{"compound": "hexagonal Pd5Tl", "space_group": "#189", "method": "DFT (r2SCAN)", "volume per atom [Å³ per atom]": 16.0}
{"compound": "hexagonal Cs3Mo3Se4", "space_group": "#176", "method": "the learned potential PET-MAD, at its own relaxed structure and not DFT's", "MLIP-relaxed volume [Å³ per atom]": 34.33, "ML-potential formation energy at its own relaxed geometry [eV atom⁻¹]": -0.952, "MLIP hull distance at the MLIP-optimized geometry [meV per atom]": 47}
{"compound": "Ir2MnAl", "space_group": "I4/mmm", "method": "DFT (r2SCAN)", "magnetic moment [μB per atom]": 1.00}
{"compound": "PbSb2O6-type CaSb2O6", "space_group": "#162", "method": "derived from r²SCAN and from AFQMC on cohesion (with the RPA's size correction)", "cohesive energy per unit volume (AFQMC) [eV/Å³]": 0.351}
{"compound": "monoclinic Ga2TiI6", "space_group": "#14", "method": "hybrid DFT (HSE06)", "computed min. direct gap [eV]": 1.08}
{"compound": "monoclinic CaIrF7", "space_group": "#12", "method": "DFT (PBE)", "computed band gap [eV]": 0.10}
{"compound": "Gd3S4", "space_group": "I-43d", "method": "DFT (r2SCAN)", "magnetic moment [μB per atom]": 0.00}
{"compound": "orthorhombic Sr4CaPtHg2", "space_group": "#69", "method": "DFT (r2SCAN)", "calculated density [g cm⁻³]": 6.06, "decomposition energy ΔEd (compound minus competing phases) [meV per atom]": 20, "cohesive energy [eV atom⁻¹]": 2.56, "Fermi-level density of states [per eV per atom]": 0.71}
{"compound": "orthorhombic TiOBr", "space_group": "#59", "method": "r²SCAN+rVV10", "energy difference ΔE = E(AFM) − E(FM) with both states in the same structure [meV per magnetic atom]": -24.5, "change in E_AFM − EFM per 1% volume expansion [meV per magnetic atom]": 1.04, "ratio of local moment magnitudes in the ferromagnetic state to those in the antiferromagnetic state": 1.05, "volume expansion with ferromagnetically aligned spins relative to antiferromagnetically aligned spins [%]": 0.95, "absolute change in the FM–AFM energy difference for a 1% volume increase [meV per magnetic atom]": 1.04, "magnitude of the volume change needed to make the two magnetic orders degenerate [%]": 13.1}
{"compound": "SrAc2P2", "space_group": "P4/nmm", "method": "DFT (r2SCAN)", "site magnetic moment (max.) [μ_B]": 0.02, "saturation magnetisation μ_0M_s [T]": 0.02, "unsigned degree of spin polarisation at EF [%]": 10, "ferromagnetic stabilization energy relative to the lowest competing magnetic order [meV per magnetic atom]": 43.9}
{"compound": "monoclinic (C2H8N)2(Br2)Br2", "space_group": "#12", "method": "r²SCAN+D4", "calculated density [g cm⁻³]": 2.19, "decomposition energy ΔEd (compound minus competing phases) [meV per atom]": 80}
{"compound": "Rb2LiGaF6", "space_group": "P-3m1", "method": "hybrid DFT (HSE06)", "computed band gap [eV]": 8.74}